Computed values

AlN(101̄0) with 1.1 × 10¹⁴ NH₂ cm⁻² replaced by Br, starting from one NH₂ per top Al and one H per top N, cell area 0.93 nm² / r2SCAN+rVV10 / number of broken back bonds in the cell: 0
non-crystalline InGaZnO₄ formed by cooling at 3 kelvin per picosecond, Ga atom (bonded to 5 O; 3.47 Å from the defect) at an O vacancy holding one H (charge -1; as H on metal; the missing O was bonded to 1 In, 1 Ga and 2 Zn; nearest metals Zn at 1.3 Å, Ga at 1.9 Å, Zn at 1.9 Å, In at 2.6 Å and Ga at 3.2 Å) / LAK on r2SCAN geometries (remark: such values missed their lab check; a learned potential made the glass; it may ionize in a larger cell; metals trap two of the electrons, and in HSE06 such forms are almost never as stable as charge +1) / quadrupole coupling C_Q of ⁷¹Ga: 12.1 MHz
beta-Ga2O3 (space group C2/m), Be on Ga's site next to Cl on O's site, charge +1, spin 1/2, on the Ga site with 4 O at a mean 1.84 Å and the O site with 3 Ga at a mean 1.91 Å, about C1 symmetry, nucleus: Cl with 1 Be at 2.15 Å and 2 Ga at 2.36 to 2.40 Å, part of the defect, 2.89 Å from the atom with the most spin / HSE06 (remark: the isotropic part lacks core polarization; in a test radical the isotropic part was over 25% off the all-electron value) / principal ³⁵Cl hyperfine value (smallest in size): -1.43 MHz / principal ³⁵Cl hyperfine value (middle in size): -1.50 MHz / principal ³⁵Cl hyperfine value (largest in size): 13.0 MHz
single Zn atom adsorbed at a close-packed step of W(110) / transition-state theory on PBEsol with r2SCAN+rVV10's prefactor (remark: the same calculation in r2SCAN+rVV10 missed its lab check on barriers) / rate per path of hopping on the terrace (25 °C): 1.6e+07 s⁻¹ / rate per path of hopping on the terrace (100 °C): 1.7e+08 s⁻¹ / rate per path of hopping on the terrace (250 °C): 2.5e+09 s⁻¹ / rate per path of hopping on the terrace (400 °C): 1.1e+10 s⁻¹
clean (001) face of TiSi₂ in the C54 structure, Cl atom (in Cl2MoO; bonded to Mo, and to Ti of the surface; Cl-Mo 2.41 Å, Cl-surface Ti 2.46 Å) of reacted MoOCl4 (split into Cl2Mo (on Si and Ti), O (on Si and Ti) and 2 × Cl (on Ti)), adsorbed at a surface density of 0.64 × 10¹⁴ per cm² / r2SCAN on r2SCAN+rVV10 geometries (remark: the thin slab distorts; the surface is metastable, as it has a lower form; other products may be lower) / Bader charge of Cl (ground state): -0.64 e / Bader charge of Cl (with the core hole, counting its charge): -0.07 e / adsorbate's gain of Bader electrons with the core hole (which overstates the charge transfer): 0.66
the gas-phase protolysis IrF6 + CH3SH → Ir(CH3S)F5 + HF / PW6B95-D3(BJ)//ωB97X-D3(BJ) (remark: the same calculation in ωB97M-V missed its lab check on activation energies; one step's saddle wasn't found in DFT; strong spin-orbit coupling is left out) / transition-state enthalpy at 298 K (relative to the separated reactants, quartet path, step 2 of 2): 4.6 kJ/mol
ordered Hf₀.₅Zr₀.₅O₂ (space group Pc), oxygen divacancy, O site with Hf×2, Zr×1 at ⟨d⟩ = 2.11 Å plus O site with Hf×2, Zr×2 at ⟨d⟩ = 2.19 Å, spin moment 0 μB at q = +2, 1 μB at q = +1 / r2SCAN (remark: a lower electronic state was found; from an extrapolated curve; such barriers missed their lab check, and real ones can be far lower) / classical capture barrier from the configuration-coordinate curves (electron capture at charge +2): 0.03 eV
α-cristobalite SiO₂(101) surface with 4.9 single silanol groups per nm², O atom (in C3H9O4Si; bonded to 2 O) of the adsorbed product of the step O-SiHMe(OEt)* + O3 → O-SiMe(OEt)(OOOH)* (earlier: SiHMe(OEt)2 binds at O-H and loses OEt as EtOH), adsorbed at a surface density of 0.61 × 10¹⁴ per cm² / r2SCAN ΔSCF on r2SCAN+rVV10 geometries (remark: not checked against measurements; the product may have lower forms; less sure, as electrons probably drifted into a level that the hole pulls down) / core-level O 1s binding-energy shift (relative to O bonded to 2 O in gaseous O3): -6.20 eV / final-state (screening) part of the O 1s shift (relative to O bonded to 2 O in gaseous O3): -2.02 eV
Ge(111):H (1 H per top Ge), etch step (*Ge)SiH3 + HCl(g) → *GeH + SiH3Cl(g) (HCl breaking the last Si-Ge back bond), in-plane cell area of 1.25 nm² / HSE06-D3(BJ)//r2SCAN+rVV10 (remark: r2SCAN+rVV10 missed its lab check on barriers) / activation barrier (from the adsorbed state): 1.43 eV / transition-state energy (relative to the separated reactants): 1.22 eV / reverse barrier (from the adsorbed products): 1.83 eV / overall barrier (largest rise from any state to a later one, desorption included): 1.43 eV
a Si dangling bond (backed by two Si and one O) near the interface of HfSiO4 on Si(001), 0.6 Å into the Si from interface 2, the lower (001) face of Si against HfSiO4, total charge 0, reaction: Si-H + H2O → Si-OH + H2 / r2SCAN (remark: one path at one site in one model; not checked against measurements) / energy of the initial state relative to the neutral passivated site alone and H2O in the gas: -0.77 eV / energy of the transition state relative to the neutral passivated site alone and H2O in the gas: 0.77 eV / energy of the final state relative to the neutral passivated site alone and H2O in the gas: -0.62 eV
aminated m-HfO₂(001) surface with bridging NH₂ and bridging OH coverages of 3.8 and 3.8 nm⁻², respectively, O atom (in CHO2; bonded to C, and to 2 Hf of the surface) of reacted HCOOH (split into CHO2 (on Hf) and H (on N)), adsorbed at a surface density of 0.95 × 10¹⁴ per cm² / HSE06 ΔSCF on r2SCAN+rVV10 geometries (remark: not checked against measurements; the surface is metastable, as it has a lower form; other products may be lower) / core-level O 1s binding-energy shift (relative to O bonded to C in gaseous HCOOH): -1.74 eV
reaction Mo((CH3)3CN)2(N(CH3)2)2* → Mo(CH3C(CH2)(CH3)N)((CH3)3CN)(N(CH3)2)2* + H* on Si-terminated tetragonal MoSi2(112) precovered with 2.4 N(CH3)2 per nm², A = 1.65 nm² / rev-vdW-DF2 (remark: this method missed its lab check on clean surfaces' barriers; the layer rearranges into a higher form than its reference, and a lower one may exist) / activation barrier from the adsorbed reactant: 1.77 eV / energy of the transition state relative to the gas-phase reactant: -0.41 eV
tetragonal (P42/nmc) ZrO2 with Zn on 6.25% of the cation sites and Mo on 6.25% of the cation sites, stress-free, one quasi-random Zr28Zn2Mo2O64 cell / r2SCAN+rVV10 (remark: the tetragonal cell is distorted, and is tetragonal only on average) / density: 6.003 g/cm³
rutile titanium dioxide (space group P4₂/mnm), Os atom occupying a Ti lattice site, charge +2, spin 1, about C2h symmetry, nucleus: Ti with 6 O at 1.84 to 2.09 Å, 3.05 Å from the atom with the most spin, mean of 2 alike / r2SCAN on HSE06 geometries / net spin on the atom (in its Voronoi cell): 0.011 electrons
unfunctionalized GaN(101̄0), ordered monolayer of the alcohol C8H18O (R-OH → RO* + H*, R = octyl, H* on a surface anion), Γ = 3.04 molecules nm⁻², 1/cell / BEEF-vdW on rev-vdW-DF2 geometries (remark: not checked against measurements) / reaction energy per molecule (from the uncoated surface and the gas, negative if favourable): -2.79 eV
ZrO₂ in space group Pca2₁ (No. 29), +2% biaxially strained (101) film, homogeneous polarization reversal by polar/spacer layer interchange / r2SCAN+rVV10 / volume per cation site (at the transition state): 34.46 Å³ / theoretical band gap (at the transition state): 4.5 eV